With DFT (r2SCAN), we obtain for Cu4HgCdS4 (C2) a mass density of 6.10 g/cm^3, an energy relative to competing phases of 41 meV atom⁻¹ and an atomisation energy per atom of 3.21 eV/atom.
With DFT (r2SCAN), we obtain for BaCa(NO3)4 (I-4) a mass density of 2.94 g/cm^3 and an atomisation energy per atom of 4.33 eV/atom.
With DFT (PBE), we obtain for tetragonal KCu$_2$Se$_2$ (I4/mmm) (spin polarisation off) a mass density of 4.87 g/cm^3, an atomisation energy per atom of 3.17 eV/atom and a N(E$_F$) of 0.57 per eV per atom.
Calculations on SmPdP (P63/mmc) with DFT (r2SCAN) yield a mass density of 8.12 g/cm^3, an energy relative to competing phases of -42 meV atom⁻¹ and a N(E$_F$) of 0.30 per eV per atom.
Calculations on cubic Ca$_2$PdPt (Fm$\bar{3}$m) with DFT (r2SCAN) yield a mass density of 7.54 g/cm^3, an atomisation energy per atom of 4.31 eV/atom and a N(E$_F$) of 0.211 per eV per atom.
Calculations on cubic Li$_2$PtAl (F$\bar{4}$3m) with DFT (PBE) yield a mass density of 7.07 g/cm^3, an energy relative to competing phases of -71 meV atom⁻¹, an atomisation energy per atom of 3.75 eV/atom and a N(E$_F$) of 0.35 per eV per atom.
Calculations on monoclinic RhSbP (P2$_1$/c) with DFT (r2SCAN) yield a mass density of 7.65 g/cm^3, an energy relative to competing phases of -3 meV atom⁻¹ and an atomisation energy per atom of 4.40 eV/atom.
Calculations on trigonal BaGe$_2$H (P3m1) with r²SCAN+rVV10 yield a mass density of 5.44 g/cm^3, an atomisation energy per atom of 3.60 eV/atom and a N(E$_F$) of 0.35 per eV per atom.
With DFT (r2SCAN), we obtain for Pt3Tl2P (P6/mmm) a mass density of 13.67 g/cm^3, an energy relative to competing phases of 90 meV atom⁻¹, an atomisation energy per atom of 4.35 eV/atom and a N(E$_F$) of 0.19 per eV per atom.
With r²SCAN+rVV10, we obtain for tetragonal LiBa$_2$YSi$_2$ (P$\bar{4}$m2) a mass density of 3.99 g/cm^3, an atomisation energy per atom of 3.89 eV/atom and a N(E$_F$) of 0.023 per eV per atom.
With DFT (r2SCAN), we obtain for trigonal NaAlTi$_2$O$_6$ (P$\bar{3}$) a mass density of 3.71 g/cm^3 and an atomisation energy per atom of 6.18 eV/atom.
With r²SCAN+rVV10, we obtain for antiperovskite Lu$_3$InN (Pm$\bar{3}$m) a mass density of 10.88 g/cm^3, an energy relative to competing phases of -70 meV atom⁻¹, an atomisation energy per atom of 5.43 eV/atom and a N(E$_F$) of 0.37 per eV per atom.
Calculations on orthorhombic Rh$_3$Ga$_2$Ge$_5$ (Fmm2) with DFT (r2SCAN) yield a mass density of 8.26 g/cm^3, an energy relative to competing phases of 3 meV atom⁻¹, an atomisation energy per atom of 4.54 eV/atom and a N(E$_F$) of 0.23 per eV per atom.
With r²SCAN+rVV10, we obtain for orthorhombic Na$_2$SnTe$_2$ (Pnma) a mass density of 4.26 g/cm^3, an energy relative to competing phases of 53 meV atom⁻¹ and an atomisation energy per atom of 2.87 eV/atom.
Calculations on trigonal Ti$_5$Si$_2$C$_4$ (P$\bar{3}$m1) (spin polarisation off) with DFT (r2SCAN) yield a mass density of 4.50 g/cm^3, an atomisation energy per atom of 6.49 eV/atom and a N(E$_F$) of 0.211 per eV per atom.
With r²SCAN+D4, we obtain for trigonal GaAlS$_3$ (P$\bar{3}$m1) a mass density of 3.21 g/cm^3.
With r²SCAN+rVV10, we obtain for LiCd2InTe4 (I-42m) a mass density of 5.30 g/cm^3 and an atomisation energy per atom of 2.75 eV/atom.
Calculations on Sm3Ni2RuAl3 (P-62m) with DFT (r2SCAN) yield a mass density of 7.21 g/cm^3 and a N(E$_F$) of 0.695 per eV per atom.
Calculations on TmNi2B2C (I4/mmm) with DFT (r2SCAN) yield a mass density of 8.44 g/cm^3, an energy relative to competing phases of -37 meV atom⁻¹ and a N(E$_F$) of 0.56 per eV per atom.
With DFT (r2SCAN), we obtain for orthorhombic ZnAlF$_5$ (Cmcm) a mass density of 3.90 g/cm^3 and an atomisation energy per atom of 4.63 eV/atom.
Calculations on orthorhombic SrAl$_2$O$_4$ (Pnma) with DFT (r2SCAN) yield a mass density of 4.80 g/cm^3, an energy relative to competing phases of 162 meV atom⁻¹ and an atomisation energy per atom of 6.07 eV/atom.
Experiment gives CrSi2 (P6222) a density of 5 g/cm³ (C40, pycnometry). With DFT (r2SCAN), we obtain for C40 CrSi$_2$ a mass density of 5.17 g/cm^3, an energy relative to competing phases of 21 meV atom⁻¹ and an atomisation energy per atom of 4.52 eV/atom.
Calculations on Cs2Ba8Pt3Au7 (Amm2) with DFT (PBE) yield a mass density of 7.99 g/cm^3, an energy relative to competing phases of 29 meV atom⁻¹, an atomisation energy per atom of 3.38 eV/atom and a N(E$_F$) of 0.55 per eV per atom.
With DFT (r2SCAN), we obtain for tetragonal LuCu$_2$Si$_2$ (I4/mmm) a mass density of 7.92 g/cm^3, an energy relative to competing phases of -77 meV atom⁻¹, an atomisation energy per atom of 4.86 eV/atom and a N(E$_F$) of 0.19 per eV per atom.